First-principles data

Within PBE, Cs2RbF3 (I4/mmm) (+1.2% biaxial strain in the (110) plane) (remark: without LO-TO splitting) is found to have a top zone-centre optical mode of 180 cm⁻¹.